With r²SCAN0, we obtain for LuYCl6 (P312) an E_f of -2.7 eV per atom.

With the free ion's multiplets, we obtain for SrSm2BeO5 (I4/mcm) a μ_eff (free f ion, 300 K) of 1.6 μB.

Calculations on UOs2 (Fd-3m) with GGA-PBE yield a volumetric mass density of 19.24 g/cm³, a decomposition energy (negative if stable) of 62 meV per atom, a cohesive energy (E_coh) of 7.77 eV per atom and a N(EF) of 1.81 per eV per atom. In the lab, it shows a density of 19.42 g/cm³ (MgCu2 type (C15), 297 K, X-ray powder diffraction).

Calculations on MgIn2SiP4 (Pmn21) with HSE yield a calculated energy band gap of 2.4 eV.